Simulation summary

crystal	symmetry	case	functional	result
(11-20) NiAgIn3 surface	P3m1, No. 156	4.6 Å thick	PBE	DOS within ~0.2 eV of E_F 0.592 states/eV per atom
CSi3	Pm, No. 6	neutral Si-site vacancy (site 2 of 9), 24-site supercell	GFN1-xTB (tight binding)	DOS within ~0.4 eV of E_F 0.214 states/eV per atom